Calculated properties

triclinic Ba8SiGeBr8 (space group No. 2) was studied in r2SCANh (remark: doubtful: it includes the strain energy of another functional's geometry), where its energy relative to the composition-weighted average of Ba4SiBr4 and Ba4GeBr4 in their C2/m forms equals -0.012 meV atom⁻¹.